Computed values

wurtzite aluminium nitride in P6_3mc, Zr(Al)–V(N) center, charge +1, spin 1/2, about Cs symmetry, nucleus: Al with 4 N at 1.89 to 1.90 Å, 3.19 Å from the atom with the most spin by PBEsol on HSE06 geometries (remark: the isotropic part lacks core polarization) → isotropic ²⁷Al HFCC 16.2 MHz, ²⁷Al dipolar hyperfine coupling b (A∥ = a_iso + 2b) 0.95 MHz